According to DFT (r2SCAN), Cu₂PtY₃Mg₃ (P6̄2m) (P = 2 GPa) has an a of 7.283 Å, a length of lattice vector c of 4.084 Å, a theoretical density of 5.858 g/cm3, an average distance from each atom to its closest neighbor of 2.821 Å, a shortest bond length from Mg to its first coordination sphere of 2.702 Å and a longest Mg bond length in the first coordination shell of 3.304 Å. At the DFT (r2SCAN) level, Sn₃Cu₅Ni₄ (P3m1) (-0.5% equibiaxial strain in (112̄0)) shows an a of 4.212 Å, a length of lattice vector c of 10.28 Å, a theoretical density of 9.504 g/cm3, an average distance from each atom to its closest neighbor of 2.547 Å, a shortest bond length from Cu to its first coordination sphere of 2.535 Å and a longest Cu bond length in the first coordination shell of 2.956 Å. According to r2SCAN+rVV10, C₃H₆MoN₂O₆ (P2₁/m) has an a of 7.343 Å, a b-axis length of 6.635 Å, a length of lattice vector c of 8.361 Å, a theoretical density of 2.337 g/cm3, an average distance from each atom to its closest neighbor of 1.219 Å and a β (conventional cell) of 113.9 deg. At the DFT (r2SCAN) level, Y6AgIn5 (Cmmm) shows an a of 5.305 Å, a b-axis length of 15.93 Å, a length of lattice vector c of 7.428 Å, a theoretical density of 6.431 g/cm3 and an average distance from each atom to its closest neighbor of 3.204 Å.